Calculated properties

Formula & Space group & Theory & Theoretical lowest direct band-gap energy E_dir [eV] \\
\hline
NaLaTiO4 & P4/nmm & DFT-HSE06 & 4.074 \\
ordered Cd0.25Zn0.75S0.75Te0.25 & P3m1, No. 156 & DFT-PBEsol & 0.171 \\